GaCu3 (Pm-3m)
functional: GGA-PBEsol
remark: without LO-TO splitting
ω_max(Γ): 235 cm⁻¹

SrCu2O2 (I41/amd, #141), -1.6% uniaxial strain along [110]
functional: r2SCAN+D4
remark: without LO-TO splitting
ω_max(Γ): 614 cm⁻¹

CsCd4P2As (P4/mmm, #123)
functional: HSE
remark: without LO-TO splitting
ω_max(Γ): 260 cm⁻¹

MgAu2Sn (P4/mmm, #123)
functional: HSE
remark: without LO-TO splitting
ω_max(Γ): 211 cm⁻¹